## orthorhombic Ba1 F4 V1 [Cmc2_1]
r²SCAN+U, at 0 K, by one route results
spontaneous polarisation: 9.1 μC/cm²